Simulation summary

| Crystal | Space group | Functional | Remark | Magnetization M [μ_B/atom] |
|---|---|---|---|---|
| FeO | P42/mmc | DFT (PBEsol) | not the ground state | 1.08 |